First-principles data

- N3 Rh1 Ti4 (#194): PBEsol density 6.55 g/cm3, energy above the lowest-energy combination of other phases 63 meV/atom, total density of states (TDOS) at E_F 0.42 per eV per atom
- Cd2Ga3P3Se2 (P-42m): r2SCAN+rVV10 density 4.93 g/cm3, energy above the lowest-energy combination of other phases 43 meV/atom, energy of cohesion 3.34 eV per atom
- Hf1 N3 Sn1 Y1 (#62): r2SCAN+rVV10 density 7.58 g/cm3, energy above the lowest-energy combination of other phases 138 meV/atom, energy of cohesion 6.13 eV per atom
- Ir1 O5 Sc2 (#9): r2SCAN density 6.54 g/cm3, energy above the lowest-energy combination of other phases 88 meV/atom, energy of cohesion 6.35 eV per atom, total density of states (TDOS) at E_F 0.22 per eV per atom
- Fe1 O6 Sc2 Y1 (#4): r2SCAN+U density 4.86 g/cm3, energy above the lowest-energy combination of other phases 81 meV/atom
- BiBeNiO4 (Pnma): r2SCAN+U density 6.81 g/cm3
- Ga1 Sc1 Zn2 (#8): r2SCAN density 6.06 g/cm3, energy above the lowest-energy combination of other phases 84 meV/atom, energy of cohesion 2.84 eV per atom, total density of states (TDOS) at E_F 0.35 per eV per atom
- W1 Zr1 (#74): r2SCAN density 11.98 g/cm3, energy above the lowest-energy combination of other phases 228 meV/atom, energy of cohesion 6.70 eV per atom, total density of states (TDOS) at E_F 0.99 per eV per atom